DFT results

Crystal; Symmetry; Method; Result
C14H16O4Se; C2/c; r2SCAN+rVV10; "mean Bader charge (C) 0.21 e; mean Bader charge (H) 0.03 e; mean Bader charge (O) -1.18 e; mean Bader charge (Se) 1.23 e"
cubic Tl2MgVF6; Fm-3m; r2SCAN+U; "other spins edge below the valence band top 2.70 eV; other spins edge above the conduction band bottom 0.12 eV"
YCo4Zn; F-43m; r2SCAN; "reflectance (450 nm) 54 %; reflectance (550 nm) 60 %; reflectance (633 nm) 64 %; reflectance (650 nm) 66 %"
orthorhombic Fe2WO6; Pnnm; r2SCAN+U; "bulk over shear modulus 2.01; longitudinal sound speed 6.01 km/s; transverse sound speed 3.29 km/s; mean sound speed 3.66 km/s; Debye temperature 486 K; minimum lattice thermal conductivity 1.4 W/(m K)"
rhombohedral RhPd2Ag; R-3m; r2SCAN; "permittivity at 633 nm (ε1) -14; permittivity at 633 nm (ε2) 21"
Hf4IrCu; P4/mmm; r2SCAN; "absorption of a small sphere in water (400 to 700 nm) 14 μm²/μm³; absorption of a small sphere in water (700 to 1350 nm) 5.2 μm²/μm³"
NiSi; C2/m; r2SCAN; "elastic constant (C11) 367 GPa; elastic constant (C12) 137 GPa; elastic constant (C13) 127 GPa; elastic constant (C22) 160 GPa; elastic constant (C23) 137 GPa; elastic constant (C33) 329 GPa"
C12H9Br2NO2S; P-1; r2SCAN+rVV10 shifted to the HSE06 gap; "refractive index at 589 nm (at 50° from a) 1.75; refractive index at 589 nm (at 40° from a) 1.80; refractive index at 589 nm (at 42° from c) 2.04"
monoclinic Ca2YScSe4; P2/m; r2SCAN; "states at the Fermi level per eV per atom of its element (Ca 3d) 0.28; states at the Fermi level per eV per atom of its element (Y 4d) 0.88; states at the Fermi level per eV per atom of its element (Sc 3d) 1.60; states at the Fermi level per eV per atom of its element (Se 4p) 0.058"
tetragonal Cu2InAlSe4; I-42m; r2SCAN; "electrons per atom (filled shells, Cu 3d) 9.8; band centre from the valence band top (filled shells, Cu 3d) -1.71 eV; electrons per atom (filled shells, In 5s) 1.1; band centre from the valence band top (filled shells, In 5s) -6.67 eV; electrons per atom (filled shells, In 5p) 1.5; electrons per atom (filled shells, Al 3p) 1.6"
rhombohedral In2AlCrO6; R3; r2SCAN+U shifted to the HSE06 gap; "refractive index at long wavelengths 2.01; electronic permittivity 4.03; refractive index at 589 nm 2.05; birefringence at long wavelengths 0.053; birefringence at 589 nm 0.057; Abbe number 34"
La5Te5S2; C2/m; r2SCAN+rVV10; "states at the Fermi level per eV per atom of its element (La 5d) 0.32; states at the Fermi level per eV per atom of its element (La 4f) 0.062; states at the Fermi level per eV per atom of its element (Te 5s) 0.001; states at the Fermi level per eV per atom of its element (Te 5p) 0.024; states at the Fermi level per eV per atom of its element (S 3p) 0.012"
cubic Tl4PbU3O12; Im-3m; r2SCAN; "energy above hull 3 meV/atom; cohesive energy 5.47 eV/atom; density 9.47 g/cm³; formation energy with spin-orbit coupling -2.366 eV/atom"
tetragonal K2PbCl2F2; I4/mmm; r2SCAN+rVV10; formation energy -2.3 eV per atom
tetragonal SrAg2S2; I41/amd; r2SCAN; "nearest neighbours (Ag–S) 2.39 Å; nearest neighbours (Sr–S) 2.98 Å"
tetragonal Mg30AlVO32; P4/mmm; r2SCAN+U; "electrons per atom (filled shells, Al 3p) 0.7; band centre from the Fermi level (filled shells, Al 3p) -10.22 eV; electrons per atom (filled shells, V 3d) 3.6; band centre from the Fermi level (filled shells, V 3d) -4.67 eV; electrons per atom (filled shells, O 2p) 5.5; band centre from the Fermi level (filled shells, O 2p) -8.43 eV"
monoclinic YInI6; C2; r2SCAN+rVV10; "electrons per atom (filled shells, Y 4d) 1.7; electrons per atom (filled shells, In 5s) 1.0; band centre from the valence band top (filled shells, In 5s) -5.50 eV; electrons per atom (filled shells, In 5p) 1.7; electrons per atom (filled shells, I 5p) 5.2; band centre from the valence band top (filled shells, I 5p) -1.42 eV"
rhombohedral AgCu3S3; R-3; r2SCAN; "interband ε2 (3 eV) 2.7; interband ε2 (5 eV) 4.9"
Sr3Zn4In2; C2/m; r2SCAN; "reflectance (450 nm) 45 %; reflectance (550 nm) 58 %; reflectance (633 nm) 64 %; reflectance (650 nm) 64 %"
rhombohedral Y2AuZn16; R3m; r2SCAN; "unscreened plasma energy of free electrons 3.93 eV; least unscreened plasma energy over polarisations 3.86 eV; lowest plasmon 12.75 eV; sunlight absorbed by an opaque piece 35 %; daylight through a 10 nm film 17 %; width of hyperbolic range 0.00 eV"
rhombohedral Mg2Pd2In; R-3m; r2SCAN; resistivity times mean free path along worst axis 14.3 ×10⁻¹⁶ Ω m²
rhombohedral FrICl6; R-3m; r2SCAN+rVV10 shifted to the HSE06 gap; "onset of direct absorption at 1 per μm 2.91 eV; calculated onset above band gap 0.05 eV; onset of direct absorption at 10 per μm 2.97 eV; direct absorption at 589 nm 0.00 per μm; efficiency of an ideal solar cell 0.5 μm thick by direct absorption 5.6 %"
cubic HfPdAgIn; F-43m; HSE06; calculated band gap 0.0 eV
orthorhombic Ca3Au2Bi2; Cmmm; r2SCAN+rVV10; "states at the Fermi level per eV per atom of its element (Ca 3d) 0.20; states at the Fermi level per eV per atom of its element (Au 5d) 0.041; states at the Fermi level per eV per atom of its element (Bi 6s) 0.018; states at the Fermi level per eV per atom of its element (Bi 6p) 0.43"